Calculated properties

According to r2SCAN, a neutral copper monovacancy (next to 4 Al and 8 Pt) in tetragonal Pt3Cu2Al3 (#99) (32-site supercell) has a density of states within about 0.4 eV of the Fermi level of 0.350 states/eV per atom.
At the r2SCAN level, monoclinic InAu5Sb2 (#11) shows a density of states within about 0.4 eV of the Fermi level of 0.337 states/eV per atom.
According to r2SCAN+SOC, tetragonal CaTiNbIr2 (#119) has a density of states within about 0.4 eV of the Fermi level of 0.583 states/eV per atom.
At the r2SCAN+SOC level, sulfur substituting for boron (next to 2 B) in orthorhombic W3RhB3 (#63) (substitution level 1/18) shows a density of states within about 0.4 eV of the Fermi level of 0.365 states/eV per atom.
According to r2SCAN, a neutral cobalt monovacancy in tetragonal CoPtZn2 (#123) (32-site supercell) has a density of states within about 0.4 eV of the Fermi level of 0.346 states/eV per atom, a spin polarisation near the Fermi level of -23.10 %, a net spin moment of the cell of 10.21 μB and a largest spin moment on one atom of 1.706 μB.
According to EV93, orthorhombic NbPtSi (#62) has a density of states within about 0.4 eV of the Fermi level of 0.562 states/eV per atom.
According to r2SCAN+SOC, a neutral antimony monovacancy (8-fold site) in tetragonal SrZnSb2 (#129) (32-site supercell) has a density of states within about 0.4 eV of the Fermi level of 0.218 states/eV per atom.
According to HSE06, a neutral Ti interstitial in TiMo3Te8 (P-6m2) (36-atom cell) has a density of states within about 0.4 eV of the Fermi level of 0.137 states/eV per atom.
According to PBEsol, a neutral tantalum monovacancy (site 3 of 7) in orthorhombic Ta13Cr3 (#38) (32-site supercell) has a density of states within about 0.4 eV of the Fermi level of 1.157 states/eV per atom.
According to HSE06, chlorine substituting for sulfur in monoclinic Sc6Te3SeS2 (#12) (Cl doping level: 25%) has a density of states within about 0.4 eV of the Fermi level of 0.292 states/eV per atom.
According to PBEsol, Ca2PtPd3Ga4 (C222) has a density of states within about 0.4 eV of the Fermi level of 0.450 states/eV per atom.
According to BEEF-vdW, I substituting for S in 2H-NbS2 (P63/mmc) (1 in 16) (remark: doubtful: the cells may differ in a second way, such as a distortion that only some of them made, so their differences needn't come from the stated change) has a density of states within about 0.4 eV of the Fermi level of 0.607 states/eV per atom.
At the PBEsol level, hexagonal Y3Rh2AuIn3 (#189) shows a density of states within about 0.4 eV of the Fermi level of 0.613 states/eV per atom.
According to r2SCAN, neutral lanthanum on the aluminum site (4-fold site) in tetragonal LaPd2Al2 (#129) (30-site supercell) has a density of states within about 0.4 eV of the Fermi level of 0.652 states/eV per atom.
According to HSE06, TaNbMoMn (P4mm) has a density of states within about 0.4 eV of the Fermi level of 0.562 states/eV per atom.
According to HSE06, a neutral Pt vacancy (next to 4 Ge) in NbPtGe (P21/m) (36-atom cell) has a density of states within about 0.4 eV of the Fermi level of 0.405 states/eV per atom.